Calculated properties

r2SCAN+rVV10 shifted to the HSE06 gap predicts that RbKHgCl$_4$ (P2$_1$/m, #11) has a photon energy at which the direct absorption coefficient reaches 1 μm⁻¹ of 4.15 eV, a calculated onset–gap separation (E$_{onset}$ − E$_{gap}$) of 0.03 eV, a photon energy at which the direct absorption coefficient reaches 10 μm⁻¹ of 4.64 eV, a direct optical absorption coefficient α at λ = 589 nm of 0.00 per μm and a theoretical maximum power conversion efficiency of a 0.5 μm thick solar cell from direct absorption of 0.0 %.
r2SCAN+rVV10 shifted to the HSE06 gap gives KNaReCl$_6$ (P$\bar{3}$1c, #163) a photon energy at which the direct absorption coefficient reaches 1 μm⁻¹ of 3.26 eV, a calculated onset–gap separation (E$_{onset}$ − E$_{gap}$) of 0.12 eV, a photon energy at which the direct absorption coefficient reaches 10 μm⁻¹ of 4.89 eV, a direct optical absorption coefficient α at λ = 589 nm of 0.00 per μm and a theoretical maximum power conversion efficiency of a 0.5 μm thick solar cell from direct absorption of 1.5 %.